DFT results

## thermal ALD cycle Mo(PF3)6 / purge / O2 / purge for Mo on Mo(110), doses: 10 Pa for 2 s then 100 Pa for 10 s, with 5 s purges
a mean-field microkinetic model on r²SCAN+rVV10//rev-vdW-DF2 (worse than guessing on published processes) results
remark: this model missed its lab check; saturation is unsure, as dense layers rebuild the surface; no growth of Mo, with solid MoO2 favoured; that may be false, as this functional puts deposition too far uphill
net Mo GPC at 100 °C: 0.00 atoms/nm²
net Mo GPC at 200 °C: 0.00 atoms/nm²
net Mo GPC at 300 °C: 0.00 atoms/nm²
net Mo GPC at 400 °C: 0.00 atoms/nm²